Calculated properties

## tetragonal Er4WN4 (I4/m)
r²SCAN results
shear modulus G: 113 GPa
Young modulus: 279 GPa

## hexagonal LaNb3O6 (P63/mcm)
r²SCAN results
shear modulus G: 92 GPa
Young modulus: 233 GPa

## monoclinic Hf4AsN4Te (P2/c)
r²SCAN results
shear modulus G: 71 GPa
Young modulus: 184 GPa

## trigonal BaSrV4N8 (P-31m)
r²SCAN results
shear modulus G: 47 GPa
Young modulus: 122 GPa

## beta-FeB (Pnma)
r²SCAN results
shear modulus G: 165 GPa
Young modulus: 402 GPa
experimental value: Young's modulus = 600 GPa (orthorhombic)

## tetragonal ScCoGe (P4/nmm)
r²SCAN results
shear modulus G: 68 GPa
Young modulus: 166 GPa

## tetragonal HgZn2BeTe4 (P-42m)
r²SCAN results
shear modulus G: 24 GPa
Young modulus: 61 GPa

## Co2Rh (I4/mmm)
r²SCAN results
shear modulus G: 87 GPa
Young modulus: 229 GPa